Simulation summary

MgPb$_{5}$Se$_{6}$ in R32 | HSE06 | strong-absorption edge at α = 10 × 10⁴ cm⁻¹: 2.360 eV | 589 nm reflectivity: 33.63 % | refractive index at 589 nm: 3.713 | optical constant k at λ = 589 nm: 0.405 | refractive index at 193 nm: 0.999 | optical constant k at λ = 193 nm: 1.715
AgCuBi$_{2}$O$_{2}$S$_{2}$ in P$\bar{4}$m2 | N12-SX | strong-absorption edge at α = 10 × 10⁴ cm⁻¹: 2.589 eV | 589 nm reflectivity: 29.22 % | refractive index at 589 nm: 3.348 | optical constant k at λ = 589 nm: 0.133 | refractive index at 193 nm: 2.491 | optical constant k at λ = 193 nm: 1.996
BaNb2O6 in Pmma | r2SCAN | strong-absorption edge at α = 10 × 10⁴ cm⁻¹: 3.295 eV | 589 nm reflectivity: 17.72 % | refractive index at 589 nm: 2.454 | optical constant k at λ = 589 nm: 0.000 | refractive index at 193 nm: 1.619 | optical constant k at λ = 193 nm: 0.921
Mg2AsN3 in Cmc21 | DD-r2SCANH | strong-absorption edge at α = 10 × 10⁴ cm⁻¹: 6.007 eV | 589 nm reflectivity: 11.34 % | refractive index at 589 nm: 2.015 | optical constant k at λ = 589 nm: 0.000 | refractive index at 193 nm: 2.703 | optical constant k at λ = 193 nm: 0.296